DFT results

Within vdW-DF-cx, AgZn5 [Cmmm] (-2.25% uniaxial strain along [010]) is found to have a density of states within about 0.2 eV of the Fermi level of 0.301 states/eV per atom.
Within LDA, the Nb-Al-Mo compound NbAlMo6 [P4/mmm, No. 123] is found to have a density of states within about 0.2 eV of the Fermi level of 0.875 states/eV per atom.